Computed values

1. water-induced Ge–Ge bond scission in the Ge(GeH3)(OH)2-GeH3 cluster model of germanium in aqueous solution, model with 4 extra explicit waters, reacting associatively in pure water: ωB97M-V/SMD//B3LYP-D4 (remark: this method missed its lab check) electronic energy of the product complex relative to the separated reactants -44.8 kJ/mol
2. wet-etch step in which aqueous HF2⁻ breaks the Si-O bond of the SiO2 cluster model SiF3-OSiH3, associative attack at 1 molar etchant, with 4 more water molecules included explicitly: ωB97M-V/SMD//B3LYP-D4 (remark: this method missed its lab check) electronic energy of the product complex relative to the separated reactants -117.7 kJ/mol